Formula; Symmetry; Case; Method; Remark; Result
ordered Sn0.5Ge0.5Se; -; atomically thin sheet; DFT-HSE06; doubtful: the k-points may have missed a band edge, or a crossing of bands; calculated minimum vertical band gap 1.690 eV
rhombohedral NbBiLi2S6; R-3, #148; -; DFT-PBEsol; -; "theoretical density 4.114 g cm⁻³; average nearest-neighbor distance 2.449 angstrom; a 6.297 angstrom; cell length c 17.92 angstrom; ⟨d⟩ from the Bi site to its 6 NNs 2.689 angstrom"